First-principles data

- BaCuMgInSe4 (I-4, #82): a fit to the RPA's screening (on r2SCAN's bands) inverse range of the dielectric screening 1.19 Å⁻¹
- Sc9Ti3N13 (21-31) (R3, #146): r2SCAN surface energy per unit area 1.49 J m-2
- RbBe2I5 (P31m): r2SCAN+rVV10 calculated density 4.34 g/cm³, E_hull (compound itself excluded from the hull) 13 meV per atom, cohesive energy per atom 2.90 eV/atom
- Al2GeTe (I-42d, #122): HSE06 calculated band-gap energy 1.64 eV